formula  space group  functional  density of states within about 0.2 eV of the Fermi level [states/eV per atom]
Ga3Cu2Mg2  C2/m  DFT-r2SCAN  0.251